HSE06 ΔSCF on r²SCAN geometries run on cubic Y2O3 [Ia-3], Ca on Y's site next to a vacancy of O, charge -1, on the Y site with 6 O at 2.28 Å, atom: Y with 5 O at 2.22 to 2.37 Å, 2.3 Å from the defect (remark: such values missed their lab check, which had only other elements) finished: Y 3d binding energy shift with respect to the corresponding site in the pristine bulk = -1.01 eV, Y 3d XPS chemical shift vs. the mean of all yttrium sites in the defect-free crystal = -1.04 eV